crystal  space group  functional  avg. 1NN shell distance (I site) [Å]
AlSI  C2/m  r2SCAN+D3(BJ)  2.468
SOI2  P21/m  r2SCAN+D3(BJ)  2.558